We ran HSE06 on r2SCAN+rVV10 geometries on a (111) superlattice of perovskite SrTiO3 and SrSnO3 (3 and 1 cation planes in turn, stress-free, space group C2/m) (remark: not checked against measurements) and found that its calculated bandgap energy is 4.01 eV.
When wurtzite GaN with Li on 2.08% of the cation sites and Hf on 4.17% of the cation sites (stress-free, one quasi-random Ga45Hf2LiN48 cell) is calculated with r2SCAN+rVV10 (remark: the same calculation in HSE06 missed its lab check), the calculated bandgap energy (counting any defect levels) is 1.91 eV.
We ran HSE06 on r2SCAN+rVV10 geometries on monoclinic (P21/c) Hf0.5Zr0.5O2 with Ga on 6.25% of the cation sites and compensating vacancies on 1.56% of the O sites (clamped to the polar phase's (001) plane at +1% biaxial strain, in its own lowest orientation, one quasi-random Hf15Zr15Ga2O63 cell) (remark: not checked against measurements) and found that its calculated bandgap energy (counting any defect levels) is 5.35 eV.
When rocksalt-structured AlN with substitutional In at a cation fraction of 50% (stress-free, one quasi-random Al24In24N48 cell) is calculated with LDA (remark: the same calculation in HSE06 missed its lab check), the calculated bandgap energy (counting any defect levels) is 1.77 eV.
When polar orthorhombic (Pca21) Hf0.25Zr0.75O2 with uncompensated vacancies on 4.69% of the O sites (stress-free, one quasi-random Zr24Hf8O61 cell, uniform polarization reversal with oxygen crossing the cation planes, through Pbcm) is calculated with HSE06 on r2SCAN+rVV10 geometries, the calculated bandgap energy (at the transition state) is 2.51 eV.
When rock salt-type GaN:Zn,Si (25% Zn, 25% Si, relative to all cations) (stress-free, one quasi-random Ga24Zn12Si12N48 cell) is calculated with r²SCAN (remark: the same calculation in HSE06 missed its lab check), the calculated bandgap energy (counting any defect levels) is 1.68 eV.
When oxygen-deficient ferroelectric o-phase Hf0.5Zr0.5O2 (Pca2_1), uncompensated, O-site vacancy fraction 1.56% (stress-free, one quasi-random Hf16Zr16O63 cell, uniform polarization reversal through the tetragonal structure) is calculated with HSE06 on r2SCAN+rVV10 geometries, the calculated bandgap energy (at the transition state) is 2.30 eV.
We ran HSE06 on r2SCAN+rVV10 geometries on an antiparallel PtS2/HfS2 heterobilayer with AbC BaC stacking (PtS2 on top) (sites lettered from the bottom, anions in capitals, strained to a common lattice) (remark: not checked against measurements) and found that its calculated bandgap energy is 1.73 eV.
When tetragonal ZrO2 (P42/nmc) whose cation sites are 6.25% Y and 3.12% Ge and whose O sites are 1.56% vacant for charge compensation (stress-free, one quasi-random Zr29Y2GeO63 cell) is calculated with HSE06 (remark: not checked against measurements), the calculated bandgap energy (counting any defect levels) is 5.72 eV.
We ran HSE06 on r2SCAN+rVV10 geometries on polar orthorhombic (Pca21) HfO2 with Ca on 3.12% of the cation sites and compensating vacancies on 1.56% of the O sites (stress-free, one quasi-random Hf31CaO63 cell, lowest unconstrained path found for polarization reversal in 32 formula units) and found that its calculated bandgap energy (at the transition state) is 5.35 eV.
When MgO (rock salt) ((001) film clamped to the lattice of VN, space group I4/mmm) is calculated with PBEsol (remark: not checked against measurements), the calculated bandgap energy is 5.00 eV.
We ran HSE06 on r2SCAN+rVV10 geometries on Pca2_1 Hf0.5Zr0.5O2:(Gd,Ge) with 6.25% Gd and 3.12% Ge on the cation sublattice and 1.56% charge-compensating V_O on the O sublattice (stress-free, one quasi-random Zr15Hf14Gd2GeO63 cell, uniform polarization reversal with the polar and spacer layers swapping roles) (remark: 4f levels left out) and found that its calculated bandgap energy (at the transition state) is 5.25 eV.
We ran r2SCAN+rVV10 on wurtzite Al0.67Sc0.33N with Zn on 6.25% of the cation sites and compensating vacancies on 2.08% of the N sites (stress-free, one quasi-random Al29Sc16Zn3N47 cell) (remark: the same calculation in HSE06 missed its lab check) and found that its calculated bandgap energy (counting any defect levels) is 1.83 eV.
When wurtzite Al0.67Sc0.33N alloyed with Mg at 8.33% of the metal sites and O at 8.33% of the non-metal sites (stress-free, one quasi-random Al28Sc16Mg4N44O4 cell, uniform polarization reversal through the layered hexagonal structure) is calculated with HSE06 on r2SCAN+rVV10 geometries, the calculated bandgap energy (at the transition state) is 3.13 eV.
We ran HSE06 on r2SCAN+rVV10 geometries on an α-PbO2-type TiO2 supercell (16 formula units) containing 1 Ta_Ti and 1 N_O substitutional defects (lowest arrangement found, stress-free, space group P1) (remark: not checked against measurements; the α-PbO2-type cell's phonons weren't tested) and found that its calculated bandgap energy is 3.63 eV.
We ran r2SCAN+rVV10 on SrSnO3 with the perovskite structure ((111) film at +2% biaxial strain, space group P21/c) (remark: not checked against measurements) and found that its calculated bandgap energy is 2.38 eV.